Calculated properties

monoclinic Cs2CeTa2O7 in C2/m was studied in HSE06 hybrid DFT, where its theoretical band-gap energy equals 0.00 eV. Within HSE06 hybrid DFT, weberite-type Na2NiInF7 in Pnma is found to have a theoretical band-gap energy of 5.39 eV. Within HSE06 hybrid DFT, Na3Ti2VTe6 in C2/m is found to have a theoretical band-gap energy of 0.43 eV. hexagonal MgCN2 (magnesium cyanamide) in P6_3/mmc was studied in HSE06 hybrid DFT, where its theoretical band-gap energy equals 4.97 eV. C20H18N4O4 in P-1 was studied in HSE06 hybrid DFT, where its theoretical band-gap energy equals 3.39 eV. Within HSE06 hybrid DFT, monoclinic LiSn2IBr4 in C2/m is found to have a theoretical band-gap energy of 2.98 eV. cubic Ba2CdUO6 in Fm-3m was studied in HSE06 hybrid DFT, where its theoretical band-gap energy equals 3.66 eV. Within HSE06 hybrid DFT, monoclinic Bi2Se3 (bismuth selenide) in C2/m is found to have a theoretical band-gap energy of 1.36 eV. Experimentally, Bi2Se3 (tetradymite, R-3m) has a band gap of 0.27 eV (298 K). orthorhombic Hg2MoO3(SeO3) in Pbcm was studied in HSE06 hybrid DFT, where its theoretical band-gap energy equals 3.07 eV. triclinic Ni15Te12O34Cl10 in P-1 was studied in r2SCAN+U, where its theoretical band-gap energy equals 2.97 eV. Within r2SCAN meta-GGA, tetragonal Ba4HgIn in P4/mmm is found to have a theoretical band-gap energy of 0.00 eV. Within HSE06 hybrid DFT, triclinic Bi4CoFe3O12 in P1 is found to have a theoretical band-gap energy of 3.03 eV. Within HSE06 hybrid DFT, orthorhombic CdSO4 (cadmium sulfate) in Cmcm is found to have a theoretical band-gap energy of 5.03 eV. Na4Ag2AsP in Amm2 was studied in HSE06 hybrid DFT, where its theoretical band-gap energy equals 1.26 eV. cubic indium germanate was studied in HSE06 hybrid DFT, where its theoretical band-gap energy equals 3.09 eV. In experiments on In2Ge2O7 (C2/m), the band gap is 4.43 eV. Within r2SCAN meta-GGA, Cs2ZnGe2O6 in C2221 is found to have a theoretical band-gap energy of 3.74 eV.